Computed values

Formula	Case	Method	Remark	Result
otherwise bare Si0.5Ge0.5(001)-2×1 surface, biaxially strained by −2.0% to match the in-plane lattice of Si	reaction SiH2CH3* → SiH2* + CH3* (decomposition of an adsorbed fragment; the group's CH3 moves to a surface Si atom that is three or more bonds from its site, and its Si atom bonds to a surface Ge atom that is two bonds from its site) at the two atoms of one dimer (Si-SiH2CH3 and Si-H), 2.36 nm² simulation cell	rev-vdW-DF2//r²SCAN+rVV10	not checked against measurements; one random arrangement of the alloy	ΔE_r to the product at the lowest-energy site found -0.30 eV
clean (110) surface of tungsten	reaction Hf(NMe2)4 → C8H23HfN4* + H* (by C-H scission; Hf(NMe2)4 = tetrakis(dimethylamido)hafnium) at a full inhibitor layer of butanal (bound by butanal → C4H7O* + ½ H2; 4.0 per nm²), 1.48 nm² periodic slab model	rev-vdW-DF2//r²SCAN+rVV10	not checked against measurements; a product has no bond to the surface, and might desorb	E(adsorbed products) − E(separated reactants) 0.08 eV